Simulation summary

1. YTiC (No. 129), on the lattice of YTiO: MACE-MPA-0 (machine-learned potential) lowest optical-branch frequency at the BZ center (negative for an imaginary mode) 120.1 cm^-1
2. SrBi2O6 (No. 162), +1.5% biaxial strain in the (10-10) plane: DD-RSH-CAM+SOC computed direct band gap 4.388 eV
3. Be4TeO7 (F-43m): PET-OMat-S+D3(BJ) (machine-learned potential) directionally averaged lattice thermal conductivity κL at room temperature 58.86 W m-1 K-1, average lattice thermal conductivity of the isotopically pure crystal at room temperature 62.12 W m-1 K-1
4. HfNi (No. 63), on the lattice of HfPd: r2SCAN+rVV10 average DOS within approximately ±0.2 eV of the Fermi level 0.649 states/eV per atom, average Fermi velocity 3.173 10⁵ m/s
5. Ba4SbBr5 (No. 71): PET-OMat-S+D3(BJ) (machine-learned potential) average volume per atom 41.8 Å3/atom
6. Hf3Zn2In (P4/mmm), -0.5% uniaxial strain along [001]: r²SCAN (remark: without LO-TO splitting) highest phonon wavenumber at q = 0 (without LO–TO splitting) 185 cm^-1
7. Sc6Zn2Al3In (No. 107): LDA (remark: doubtful: it includes the strain energy of another functional's geometry) ΔE_mix vs. P4/mmm Sc3ZnAl2 and P4/mmm Sc3ZnIn2 6.702 meV atom⁻¹
8. Zr3MoRu2Si3 (Amm2): HSEsol average DOS within approximately ±0.2 eV of the Fermi level 0.222 states/eV per atom
9. NaLa2CsTe4 (No. 10), on the lattice of NaLa2TlTe4: HSE06 lowest optical-branch frequency at the BZ center (negative for an imaginary mode) 36.50 cm^-1
10. Pb2Bi2STe4 (No. 160): r2SCAN+rVV10 lowest optical-branch frequency at the BZ center (negative for an imaginary mode) 19.59 cm^-1
11. AgCuHgPbSe4 (No. 82): optB86b-vdW average DOS within approximately ±0.2 eV of the Fermi level 0.268 states/eV per atom
12. Cs2InCl5 (No. 107): DD-r2SCANH computed direct band gap 7.166 eV
13. Zn5InTe (P4/mmm): WC average DOS within approximately ±0.2 eV of the Fermi level 0.325 states/eV per atom
14. Al3InAs4 (No. 215), at 6 GPa: r2SCAN0 computed direct band gap 2.964 eV
15. TeAsF (No. 156): LDA (remark: doubtful) CBM effective mass 0.10 mₑ
16. zinc chloride (No. 122): WC (remark: doubtful: it relaxed to a cell whose proportions differ from the given one's by over 8%) computed direct band gap 4.113 eV